Calculated properties

Q: What does SevenNet-0 (machine-learned potential) give for AgFe₂S₄ in Fd-3m (remark: not the ground state; without LO-TO splitting)?
A: The highest optical phonon frequency at Γ is 372 cm-1.

Q: What does MS0 give for NaSrHfBiO6 in F-43m?
A: The calculated lowest direct bandgap is 2.011 eV.

Q: What does PBEsol give for CoNi₅ in C2/m?
A: The V/N is 10 Å3/atom.

Q: What does HSE06 give for MgNi6Ga in P4/mmm?
A: The C13 is 130.4 GPa, the C33 is 205.1 GPa, the C44 is 114.8 GPa, the largest on-site spin moment is 0.628 μ_B, the Poisson's ratio (Voigt–Reuss–Hill average) is 0.307 and the speed of sound (longitudinal, polycrystalline) is 5.518 km s⁻¹.

Q: What does r2SCAN+D3(BJ) give for BI₃ in P6₃/m (remark: doubtful)?
A: The direction-averaged hole mass m_h (harmonic mean) is 1.699 m0.

Task: estimate the HSE06 result for O₄S₃Y₄ in Amm2.
Answer: calculated lowest direct bandgap 3.227 eV

Task: estimate the r²SCAN result for NaCuGa2Te4 in I-42m (remark: doubtful: the gap is so narrow that the bands may be inverted).
Answer: effective mass of electrons 0.07 m0

Q: What does LDA give for AuH₃K in I4/mmm?
A: The direction-averaged hole mass m_h (harmonic mean) is 0.247 m0.

Q: What does SevenNet-l3i5 (machine-learned potential) give for CrAu3 in I4/mmm (remark: without LO-TO splitting)?
A: The highest optical phonon frequency at Γ is 146 cm-1.

Q: What does rev-vdW-DF2 give for Cl₃CoLi in Cmc2₁ (ferromagnetic (001) sheets with alternating magnetization)?
A: The V/N is 21 Å3/atom.

Task: estimate the r²SCAN result for CuFe₆Ni₇ in P4/mmm (under an applied pressure of 1.5 GPa).
Answer: net magnetic moment μ 1.5 Bohr magnetons per atom

Q: What does r²SCAN give for HgPb₂Sn₃Te₆ in C2/m (uniaxial [010] strain of -0.8%)?
A: The V/N is 32 Å3/atom.

Task: estimate the PBEsol result for FePd₃Pt₅ in Imm2 (spin-restricted).
Answer: V/N 14 Å3/atom

Task: estimate the r²SCAN result for CsLaO₆Pb₂ in P4/mmm.
Answer: calculated density 8.297 g/cc, mean distance to the closest neighbouring atom 2.307 Å, lattice parameter a 4.260 Å, cell length c 8.625 Å and mean bond length between the Pb site and its 6 nearest neighbours 2.169 Å

Task: estimate the LDA result for As₂CsMg₄Sb in P4/mmm.
Answer: V/N 27 Å3/atom

Q: What does r²SCAN give for NiOZr₃ in Cmcm?
A: The longest center-to-vertex distance in the Ni coordination polyhedron is 2.660 Å.

Q: What does PBEsol give for C₃La₂Mo₂ in C2/m?
A: The near-Fermi-level density of states (DOS, window half-width ≈ 0.2 eV) is 0.419 states/eV per atom.

Q: What does LDA give for NbPt2SSe5 in P3m1?
A: The near-Fermi-level density of states (DOS, window half-width ≈ 0.2 eV) is 0.404 states/eV per atom.

Q: What does PBEsol+SOC give for MnPb₄ in Fmmm (remark: not the ground state)?
A: The near-Fermi-level density of states (DOS, window half-width ≈ 0.4 eV) is 0.645 states/eV per atom, the largest on-site spin moment is 3.281 μ_B and the maximum magnitude of the site-projected orbital moment is 0.151 μ_B.

Q: What does TASK give for Fe2Pd3Ni3 in Pm (+0.75% biaxial strain in the (001) plane)?
A: The near-Fermi-level density of states (DOS, window half-width ≈ 0.2 eV) is 0.905 states/eV per atom, the spin polarization near the Fermi level is -71.86 % and the largest on-site spin moment is 3.162 μ_B.

Task: estimate the MACE-MPA-0 (machine-learned potential) result for MnZn6 in Cmmm.
Answer: bulk modulus 72 GPa

Q: What does PBEsol give for MgSe₂Te₄Zn₅ in P3m1 (-2.4% equibiaxial strain in (0001))?
A: The V/N is 26 Å3/atom.

Q: What does HSE06+D3(BJ) give for C₁₅H₂₆O₃S in P1 (under an applied pressure of 1 GPa) (remark: doubtful: the cell may not be fully relaxed)?
A: The calculated lowest direct bandgap is 5.822 eV and the direction-averaged hole mass m_h (harmonic mean) is 3.809 m0.

Task: estimate the PBEsol result for IrMo₄RhTaW in Pmm2.
Answer: V/N 15 Å3/atom